KLa$_{2}$NbO$_{6}$ (C2/m), ε$_{biax}$ = +1.5% in the (010) plane
functional: DFT (PBEsol)
strain energy per atom: 4.159 meV per atom
mean in-plane stress σ$_{∥}$ (positive = tensile): 2.774 GPa

beta-gallium oxide (C2/m), -2% [010] uniaxial strain
functional: WC
strain energy per atom: 3.513 meV per atom
stress along the uniaxial loading direction (positive for tension): -5.355 GPa

ordered ZnS$_{0.75}$Te$_{0.25}$ (R3m), -4.5% [0001] uniaxial strain
functional: DFT (LDA)
strain energy per atom: 15.54 meV per atom
stress along the uniaxial loading direction (positive for tension): -5.203 GPa

B$_{2}$NP (P-4m2), ε$_{biax}$ = -1.2% in the (110) plane
functional: vdW-DF2
strain energy per atom: 4.392 meV per atom
mean in-plane stress σ$_{∥}$ (positive = tensile): -6.462 GPa

MoN (P63/mmc), +1% uniaxial strain along [0001]
functional: MACE-MPA-0 (machine-learned potential)
strain energy per atom: 2.252 meV per atom
stress along the uniaxial loading direction (positive for tension): 7.217 GPa

AlN (P42/mnm), +2% biaxial strain in the (110) plane
functional: DFT (r2SCAN)
strain energy per atom: 11.81 meV per atom
mean in-plane stress σ$_{∥}$ (positive = tensile): 8.761 GPa

ordered AlAs$_{0.25}$Sb$_{0.75}$ (P-4m2), +2% [100] uniaxial strain
functional: DFT (r2SCAN)
strain energy per atom: 3.073 meV per atom
stress along the uniaxial loading direction (positive for tension): 1.756 GPa

Ba$_{2}$SrCaO$_{4}$ (P2/m), applied [100]–[010] shear of +1.8%
functional: rigid-ion Morse (force field)
strain energy per atom: 0.676 meV per atom
shear stress: 0.678 GPa